First-principles data

Compound  Symmetry  System  Theory  Remark  Result
sapphire (alumina)  -  ruthenium substituting for aluminum (Ru_Al), charge -2, spin 1/2, about C1 symmetry, nucleus: Al with 6 O at 1.75 to 2.02 Å, 3.53 Å from the atom with the most spin  PBEsol on HSE06 geometries  this charge is never the stable one  ²⁷Al CQ -8.47 MHz; spin density integrated over the atom's Voronoi cell 0.003 electrons
wurtzite aluminum nitride  #186  vanadium substituting for aluminum, charge +1, spin 1/2, about Cs symmetry, nucleus: Al with 4 N at 1.88 to 1.93 Å, 3.13 Å from the atom with the most spin, mean of 2 alike  HSE06  sensitive to the k-mesh  ²⁷Al CQ 3.42 MHz; η_EFG 0.55; spin density integrated over the atom's Voronoi cell 0.004 electrons; s-orbital spin population in the atom's PAW sphere 0.001 electrons; local p-channel spin population (PAW-sphere projection) 0.002 electrons